When a Si dangling bond bonded to two O atoms and one Si atom near the interface between SiO2 and Si(110) (a-SiO2 side of interface 1, d = 1.4 Å) is calculated with r2SCAN meta-GGA (remark: one site in one model; the same calculation in HSE06 missed its lab check), the +1/0 trap level above the silicon valence band edge is 0.29 eV. When an O vacancy near the interface of Hf0.5Zr0.5O2/SiO2 on Si(001) (4.7 Å into the amorphous Hf0.5Zr0.5O2 from interface 3, the second interface of SiO2 with Hf0.5Zr0.5O2, at a site bonded to 2 Hf + 1 Zr) is calculated with TASK (remark: one site in one model; the glass itself may hold the carrier; includes a wider rearrangement of the stack; not converged with the cell's size; a lower structure may be missing; the same calculation in HSE06 missed its lab check), the +2/0 trap level above the silicon valence band edge is 0.55 eV.